Calculated properties

Within CCSD(T)//ωB97X-D3(BJ), the gas-phase electron-impact dissociative ionization e + Co(CO)$_2$(NO)(NH$_3$) → Co(CO)$_2$(NH$_3$)⁺ + NO + 2e (remark: not checked against measurements; a large triples correction) is found to have a 0 K thermochemical threshold energy of 8.20 eV.

the gas-phase dissociative ionization e⁻ + AsMe2(OiPr) → AsMe(OiPr) + CH3⁺ + 2 e⁻ was studied in ωB97M-V//ωB97X-D3(BJ) (remark: not checked against measurements), where its 0 K thermochemical threshold energy equals 12.41 eV.

the gas-phase electron-impact dissociative ionization WHCl$_5$ + e⁻ → Cl⁺ + WHCl$_4$ + 2e⁻ was studied in CCSD(T)//ωB97X-D3(BJ) (remark: not checked against measurements), where its 0 K thermochemical threshold energy equals 15.07 eV.

Within PBE0-D3(BJ)//ωB97X-D3(BJ), the gas-phase electron-impact dissociative ionization BH$_2$(NiPr$_2$) + e⁻ → H⁺ + BH(NiPr$_2$) + 2e⁻ (remark: not checked against measurements) is found to have a 0 K thermochemical threshold energy of 17.95 eV.

the gas-phase ion-pair formation e⁻ + TePhCl → TePh⁺ + Cl⁻ + e⁻ was studied in CCSD(T)//ωB97X-D3(BJ) (remark: not checked against measurements), where its 0 K thermochemical threshold energy equals 7.00 eV.

Within r²SCAN-D4//ωB97X-D3(BJ), the gas-phase dissociative electron attachment e⁻ + VHEt3 → VHEt2⁻ (rearranged) + C2H5 (remark: not checked against measurements) is found to have a 0 K thermochemical threshold energy of 1.06 eV.

Within PBE0-D3(BJ)//ωB97X-D3(BJ), the gas-phase ion-pair formation e⁻ + GeH2(NMe2)2 → GeH2(NMe2)⁻ + NMe2⁺ (rearranged) + e⁻ (remark: not checked against measurements) is found to have a 0 K thermochemical threshold energy of 7.28 eV.

the gas-phase ion-pair formation e⁻ + MoCp(NH2)2 → MoCp(NH2)⁺ + NH2⁻ + e⁻ was studied in CCSD(T)//ωB97X-D3(BJ) (remark: not checked against measurements; a ground state's spin is unsure), where its 0 K thermochemical threshold energy equals 8.47 eV.

Within CCSD(T)//ωB97X-D3(BJ), the dissociative attachment of a free electron to TaClBr$_4$ (gas phase, products TaBr$_4$⁻ and Cl) (remark: not checked against measurements) is found to have a 0 K thermochemical threshold energy of 1.37 eV.

Within CCSD(T)//ωB97X-D3(BJ), the gas-phase dissociative ionization e⁻ + Co(NH2)(chd) → Co(NH2) + chd⁺ + 2 e⁻ (chd: 1,3-cyclohexadiene) (remark: not checked against measurements; a ground state's spin is unsure; spin-contaminated) is found to have a 0 K thermochemical threshold energy of 10.44 eV.

the gas-phase dissociative ionization e⁻ + Pt(CO)2(PMe3) → Pt(CO)2⁺ + PMe3 + 2 e⁻ was studied in ωB97M-V//ωB97X-D3(BJ) (remark: not checked against measurements; far from the other functionals), where its 0 K thermochemical threshold energy equals 10.10 eV.

Within CCSD(T)//ωB97X-D3(BJ), the gas-phase dissociative ionization e⁻ + SiCl2(NMe2)2 → SiCl(NMe2)2⁺ + Cl + 2 e⁻ (remark: not checked against measurements) is found to have a 0 K thermochemical threshold energy of 10.66 eV.

Within CCSD(T)//ωB97X-D3(BJ), the gas-phase electron-impact dissociative ionization WOCl$_4$(OH$_2$) + e⁻ → Cl⁺ + WOCl$_3$(OH$_2$) + 2e⁻ (remark: not checked against measurements; some of this molecule's thresholds have a large triples correction) is found to have a 0 K thermochemical threshold energy of 15.46 eV.

gas-phase ion-pair production from MoO$_2$Cl$_2$(thf) by electron impact, giving MoO$_2$Cl(thf)⁺ + Cl⁻ (thf: tetrahydrofuran) was studied in r²SCAN-D4//ωB97X-D3(BJ) (remark: not checked against measurements), where its 0 K thermochemical threshold energy equals 6.79 eV.

the gas-phase dissociative ionization e⁻ + MnCp(CO)(NH3) → MnCp(NH3)⁺ + CO + 2 e⁻ was studied in B2GP-PLYP-D3(BJ)//ωB97X-D3(BJ) (remark: not checked against measurements; a ground state's spin is unsure; spin-contaminated), where its 0 K thermochemical threshold energy equals 5.32 eV.

Within B2GP-PLYP-D3(BJ)//ωB97X-D3(BJ), the gas-phase ion-pair formation e⁻ + Ir(NMe2)3 → Ir(NMe2)2⁻ + NMe2⁺ (rearranged) + e⁻ (remark: not checked against measurements) is found to have a 0 K thermochemical threshold energy of 7.77 eV.

the gas-phase DEA reaction TaCl$_4$(OSiH$_3$) + e⁻ → TaCl$_3$(OSiH$_3$) + Cl⁻ was studied in CCSD(T)//ωB97X-D3(BJ) (remark: not checked against measurements), where its 0 K thermochemical threshold energy equals 0.33 eV.

the gas-phase dissociative ionization e⁻ + B(NMe2) → B + NMe2⁺ (rearranged) + 2 e⁻ was studied in r²SCAN-D4//ωB97X-D3(BJ) (remark: not checked against measurements), where its 0 K thermochemical threshold energy equals 10.96 eV.

Within CCSD(T)//ωB97X-D3(BJ), the gas-phase dissociative ionization e⁻ + InMe2(NEtMe) → InMe(NEtMe)⁺ + CH3 + 2 e⁻ (remark: not checked against measurements) is found to have a 0 K thermochemical threshold energy of 8.65 eV.

Pd(OH)(CF3COCHCOCF3) + e⁻ → Pd(OH) + [CF3COCHCOCF3]⁺ (rearranged) + 2 e⁻, gas phase (hfac: hexafluoroacetylacetonato) was studied in B2GP-PLYP-D3(BJ)//ωB97X-D3(BJ) (remark: not checked against measurements), where its 0 K thermochemical threshold energy equals 13.16 eV.

Within r²SCAN-D4//ωB97X-D3(BJ), the gas-phase dissociative ionization e⁻ + BMe3(PMe3) → BMe2(PMe3) + CH3⁺ + 2 e⁻ (remark: not checked against measurements) is found to have a 0 K thermochemical threshold energy of 13.39 eV.

Within PBE0-D3(BJ)//ωB97X-D3(BJ), the gas-phase dissociative electron attachment e⁻ + CrO2(NMe2)2 → CrO2(NMe2) + NMe2⁻ (remark: not checked against measurements; the double hybrid and the other functionals disagree) is found to have a 0 K thermochemical threshold energy of 1.83 eV.

the electron-impact fragmentation of Fe(CO)$_3$(PF$_3$) gas into the positive ion Fe(CO)$_3$⁺ and the negative ion PF$_3$⁻ was studied in B2GP-PLYP-D3(BJ)//ωB97X-D3(BJ) (remark: not checked against measurements; a ground state's spin is unsure; spin-contaminated), where its 0 K thermochemical threshold energy equals 9.50 eV.

Within PBE0-D3(BJ)//ωB97X-D3(BJ), the gas-phase dissociative ionization e⁻ + SiF3(SMe) → SiF3 + SMe⁺ (rearranged) + 2 e⁻ (remark: not checked against measurements) is found to have a 0 K thermochemical threshold energy of 11.88 eV.